Cu2CdSiSe2Te2 (Fmm2) by MGGAC -> direction-averaged hole mass m_h (harmonic mean) 0.423 m_0
TiMoCo6 (P4/mmm), on the lattice of TiMoRu6 by DFT-PBEsol (remark: doubtful) -> net spin moment 0.46 μ_B/atom
B3N2P (I-4m2) by GAM -> B_0 253 GPa
VBaO2H (P4/mmm, no. 123) by r2SCAN+rVV10 -> ΔE_f -2.28 eV per atom
HfZrC2 (P4/mmm) by optB88-vdW -> density of states within about 0.2 eV of the Fermi energy 0.134 states/eV per atom
Al3BAs4 (Amm2, no. 38) by HSE12s -> cell volume per atom 20.3 Å³/atom
ZrBa2Li2Se5 (C2/m, no. 12) by optB88-vdW (remark: doubtful: it includes the strain energy of another functional's geometry) -> ΔE_f -1.71 eV per atom
GaInAg2O4 (R-3m, no. 166), 1/1 superlattice by mBEEF (remark: doubtful: it includes the strain energy of another functional's geometry) -> ΔE_f -1.28 eV per atom
In3Al2P3Sb2 (R3m), on the lattice of In3Al2As3Sb2 by PET-OMat-S (machine-learned potential) -> lowest optical-branch frequency at the BZ center (negative for an imaginary mode) 33.44 cm⁻¹
TiRuRhAl (P4mm) by DFT-PBEsol -> cell volume per atom 13.7 Å³/atom
AuAgPd2 (P2/m, no. 10) by SevenNet-0 (machine-learned potential) -> ΔE_f -0.05 eV per atom
MgBa2Se3 (Immm, no. 71) by PET-MAD-S 1.6 (machine-learned potential) -> B_0 44 GPa
Y3O4I (P4/mmm, no. 123) by DFT (r2SCAN) -> direction-averaged hole mass m_h (harmonic mean) 1.169 m_0
Au4AgMg2 (I4/mmm, no. 139) by HSEsol -> calculated energy band gap 0.00 eV
InPdZr2 (P4/mmm, no. 123) by DFT (r2SCAN) -> crystallographic density D_x 8.355 g/cm³, average nearest-neighbor distance 2.956 Å, unit cell dimension a 3.116 Å, c-axis length 8.265 Å, mean bond length between the In site and its 12 nearest neighbours 3.134 Å
BiBaSbO6 (P312, no. 149) by hybrid DFT (HSE06) -> calculated energy band gap 3.26 eV
ZnPtAuSc (F-43m, no. 216) by hybrid DFT (HSE06) -> B_0 134 GPa
AlKSi (P6_3/mmc, no. 194) by PET-OMAD-S (machine-learned potential) (remark: without LO-TO splitting) -> maximum zone-center phonon frequency (no LO-TO splitting) 428 cm⁻¹
SnZrBa2O6 (Fm-3m, no. 225), under 1.5 GPa by DFT (r2SCAN) (remark: without LO-TO splitting) -> maximum zone-center phonon frequency (no LO-TO splitting) 787 cm⁻¹
AlIn2P2As (P-3m1, no. 164) by DFT (r2SCAN) -> ρλ product along [001] 16.24 10⁻¹⁶ Ω m²
Ac2Ba2O4IBr (Amm2, no. 38) by BEEF-vdW -> calculated energy band gap 3.14 eV
AlMg2AgS4 (I-42m, no. 121) by DFT (r2SCAN) -> cell volume per atom 22.0 Å³/atom
RuIrLa4Ca4 (I4/mmm, no. 139) by AM05 -> calculated energy band gap 0.00 eV
Cd3HgSb4As4 (R3m), +3% biaxial strain in the (0001) plane by AM05 -> calculated energy band gap 0.00 eV